Compound	Symmetry	Method	Thermal-conductivity-weighted median phonon mean free path at 300 K from HSE06 BTE calculations [nm]	Four-phonon scattering fraction for heat-carrying phonons at 300 K (BTE, HSE06) [%]
Sc₂SiS	Cmcm	HSE06	31.8	10.9
Ca₅VO₆	C2/m	HSE06	63.2	7.5